crystal & functional & remark & shortest distance to an Ru atom at the bottom of the step [Å] & q$_{B}$ at the foot of the step [e] & size of the Hirshfeld local spin moment at the step foot [μ_B] \\
\hline
a single Ta adatom at an A step (with a square microfacet) of Ru(0001) & PBEsol & - & 2.45 & 0.93 & 0.00 \\
single Rh adatom at an Ru-substituted B-type step of Rh(111), with every second edge atom replaced by Ru & PBEsol & the added element's arrangement is assumed & 2.48 & -0.05 & 0.00 \\